MoGa2Al (I4/mmm) | WC | DOS within ~0.2 eV of E_F: 0.887 states/eV per atom | mean magnitude of the group velocity on the Fermi surface: 2.924 10⁵ m/s
BaLaNi2Bi2 (No. 164) | DFT (PBEsol) | DOS within ~0.2 eV of E_F: 0.850 states/eV per atom | Hill shear modulus: 21.11 GPa | isotropic Young's modulus in the Voigt–Reuss–Hill (VRH) scheme: 56.93 GPa | stiffness matrix element C11: 100.1 GPa | stiffness matrix element C12: 72.31 GPa | stiffness matrix element C13: 42.75 GPa
MoNi2 (No. 191) | DFT (PBEsol) | DOS within ~0.2 eV of E_F: 0.861 states/eV per atom | mean magnitude of the group velocity on the Fermi surface: 4.054 10⁵ m/s | Hill shear modulus: 108.7 GPa | isotropic Young's modulus in the Voigt–Reuss–Hill (VRH) scheme: 286.6 GPa | stiffness matrix element C11: 445.5 GPa | stiffness matrix element C12: 209.8 GPa
TiIrCu (Cmcm), at 2.5 GPa | HSEsol | DOS within ~0.2 eV of E_F: 0.181 states/eV per atom
RuIn2 (No. 70), at 3 GPa | DFT (PBEsol) | DOS within ~0.2 eV of E_F: 0.126 states/eV per atom
CaAg2 (No. 74) | r2SCAN meta-GGA | DOS within ~0.2 eV of E_F: 0.363 states/eV per atom
Pt3Cd2Cu (No. 164), on the lattice of Pt3Ag2Cu | DFT (PBEsol) | DOS within ~0.2 eV of E_F: 0.496 states/eV per atom
Pt5Ag (No. 65) | HSE06 hybrid DFT | DOS within ~0.2 eV of E_F: 0.652 states/eV per atom